compound, case, theory, remark, "ionization potential change ΔI compared with the bare slab (bulk valence band top to vacuum level, both faces averaged) [eV]"
"freestanding ZrO₂ membrane with (111) faces and 5 cation layers, derived from the polar oIII polymorph (Pca2_1)", "1 N on O sites at the positive face and as many added H⁺ at the negative face per 46 Å² cell, polar c axis", one-shot HSE06 on r2SCAN+rVV10 orbitals and geometries, not checked against measurements; sensitive to the arrangement of H, -0.80
free-standing (011) slab of monoclinic (P21/c) HfO₂ with 8 cation layers, "37 Å² surface cell, 1 O swapped for NH on each of the top and bottom faces", one-shot HSE06 on r2SCAN+rVV10 orbitals and geometries, not checked against measurements; sensitive to the arrangement of H, 0.04
a free-standing (100) film of 6 cation layers cut from antipolar orthorhombic (Pbca) Hf0.5Zr0.5O2, "indexed on a 10.0 × 5.2 × 5.1 Å cell, Hf and Zr in alternate planes, with 4 H2O taken up on each face per 27 Å² cell", one-shot HSE06 on r2SCAN+rVV10 orbitals and geometries, not checked against measurements; some molecules are loosely bound and turn easily; sensitive to the arrangement of H, 0.10